Calculated properties

orthorhombic ZrTaNb3 (space group Cmcm); DFT-r2SCAN; nearest neighbours (Ta–Nb): 2.85 Å; nearest neighbours (Nb–Nb): 2.88 Å; nearest neighbours (Zr–Nb): 2.91 Å
Ag3SbSe3 (space group P21/c); DFT-r2SCAN; nearest neighbours (Ag–Se): 2.56 Å; nearest neighbours (Sb–Se): 2.59 Å
tetragonal MgPd4Pt4 (space group I4/mmm); DFT-r2SCAN; nearest neighbours (Mg–Pd): 2.75 Å; nearest neighbours (Pd–Pt): 2.76 Å
monoclinic CaFe2Cl8 (space group C2/c); r2SCAN+U+rVV10; nearest neighbours (Fe–Cl): 2.15 Å; nearest neighbours (Ca–Cl): 2.72 Å
monoclinic CaAgSn2S4 (space group P2/m); DFT-r2SCAN; nearest neighbours (Sn–S): 2.78 Å; nearest neighbours (Ca–S): 2.79 Å; nearest neighbours (Ag–S): 2.83 Å
MgAu2Zn6 (space group C2/m); DFT-r2SCAN; nearest neighbours (Zn–Zn): 2.56 Å; nearest neighbours (Au–Zn): 2.62 Å; nearest neighbours (Mg–Zn): 2.85 Å
tetragonal Ba2Pd3AuIn4 (space group P-4m2); DFT-r2SCAN; nearest neighbours (Pd–In): 2.70 Å; nearest neighbours (Au–In): 2.76 Å; nearest neighbours (Ba–Pd): 3.51 Å
In3S4 (space group P-43m); r2SCAN+rVV10; nearest neighbours (In–S): 2.53 Å
rhombohedral BaCa2MgAu4 (space group R-3m); DFT-r2SCAN; nearest neighbours (Mg–Au): 2.75 Å; nearest neighbours (Ca–Au): 2.96 Å; nearest neighbours (Ba–Au): 3.49 Å
orthorhombic NaAcPdO3 (space group Immm); DFT-r2SCAN; nearest neighbours (Pd–O): 2.04 Å; nearest neighbours (Na–O): 2.33 Å; nearest neighbours (Ac–O): 2.61 Å
Ca3Ir4Ga7 (space group C2/m); DFT-r2SCAN; nearest neighbours (Ir–Ga): 2.48 Å; nearest neighbours (Ca–Ga): 2.98 Å; nearest neighbours (Ca–Ir): 3.01 Å
NbWS4 (space group Pm); r2SCAN+rVV10; nearest neighbours (W–S): 2.41 Å; nearest neighbours (Nb–S): 2.45 Å